We ran DFT (r2SCAN) on the (151) surface of CrZn5 (space group Cmmm) and found that its surface formation energy is 1.05 J/m².
When tetragonal Tl5Pb4 (space group I4/mmm, tetragonal) is calculated with Eliashberg theory (on r²SCAN's linear response, with PBEsol's spin-orbit correction), the ξ_0 (clean limit, r2SCAN + any SOC correction) is 58 nm, the λ_ep⟨(ħω)²⟩ in r²SCAN, including any correction for spin–orbit coupling is 37 meV² and the logarithmic average phonon frequency ω_log is 3.85 meV.